Calculated properties

Si–N–O glass (40 at.% Si, 40 at.% N and 20 at.% O), F_{N} defect / HSE06 (remark: this method failed its lab check in oxides; a learned potential made the glass; the carrier often lies away from the defect) / site-to-site standard deviation of the ε(+1/0) transition level relative to the valence band maximum: 0.40 eV / site-to-site standard deviation of the ε(+2/0) transition level relative to the valence band maximum: 0.26 eV
Hf–O glass (33.3 at.% Hf and 66.7 at.% O), S_{O} defect / HSE06 (remark: this method failed its lab check; a learned potential made the glass) / site-to-site standard deviation of the ε(+2/+1) transition level relative to the valence band maximum: 0.61 eV / site-to-site standard deviation of the ε(+2/0) transition level relative to the valence band maximum: 0.43 eV
Al–Hf–O glass (25 at.% Al, 12.5 at.% Hf and 62.5 at.% O), Cu_{Al} defect / HSE06 (remark: this method failed its lab check; a learned potential made the glass; the carrier often lies away from the defect) / site-to-site standard deviation of the ε(+1/0) transition level relative to the valence band maximum: 0.16 eV / site-to-site standard deviation of the ε(+1/-1) transition level relative to the valence band maximum: 0.22 eV
Nb–O glass (28.6 at.% Nb and 71.4 at.% O), W_{Nb} defect / HSE06 (remark: this method failed its lab check; a learned potential made the glass; the carrier often lies away from the defect) / site-to-site standard deviation of the ε(-1/-2) transition level relative to the valence band maximum: 0.15 eV